According to r2SCAN, Lu2MnS4 thiospinel has a magnetic moment of 0.00 μ_B/atom.

Experiment gives Br3CdRb (NH4CdCl3 type, Pnma) a density of 4.68 g/cm³. According to r2SCAN, tetragonal Br3CdRb in I4/mcm has a ρ of 4.46 g/cm³, a decomposition energy (negative if stable) of 28 meV atom⁻¹ and an atomisation energy per atom of 2.60 eV per atom.